DFT results

With r²SCAN+D4, we obtain for KRbMgZn₂Se₄ (space group Cm, monoclinic) (remark: doubtful: it includes the strain energy of another functional's geometry) a Rb₂MgZn₂Se₄–K₂MgZn₂Se₄ mixing energy (C2/m endmembers as reference) of 1.927 meV/atom.